[DFT (r2SCAN)] Ir2Ge3 [P6_3/mmc, no. 194]: K0 = 176 GPa
[DFT (PBEsol)] AlRe2Li [P4mm, no. 99]: K0 = 173 GPa
[r²SCAN+rVV10] IrAsSe [R-3]: K0 = 175 GPa
[r²SCAN+D4] orthorhombic copper monotelluride: K0 = 27 GPa
[DFT (r2SCAN)] CuNi2Si [Fm-3m, no. 225]: K0 = 218 GPa
[DFT (r2SCAN)] MgNi2Bi [Fm-3m]: K0 = 103 GPa
[r²SCAN+rVV10] V6Nb2Al6NiMgO32 [R3, no. 146]: K0 = 63 GPa
[r²SCAN+rVV10] In2Sc4CaS8 [C2/m, no. 12]: K0 = 34 GPa
[DFT (r2SCAN)] MoNd2Te4O14 [P-1, no. 2]: K0 = 42 GPa
[DFT (r2SCAN)] Ruddlesden–Popper Ti3La2K2O10: K0 = 116 GPa
[r²SCAN+U] Mn8Sb16O33 [P1, no. 1]: K0 = 49 GPa
[DFT (r2SCAN)] Ta2MgN4 [Cmcm, no. 63]: K0 = 218 GPa
[r²SCAN+rVV10] IrBa4O6 [R-3c, no. 167]: K0 = 93 GPa
[DFT (r2SCAN)] SrPoO3 [R-3, no. 148]: K0 = 52 GPa
[DFT (r2SCAN)] ZnH2O [Pnma, no. 62]: K0 = 29 GPa
[DFT (r2SCAN)] CrGaSiO5 [Pnma, no. 62]: K0 = 165 GPa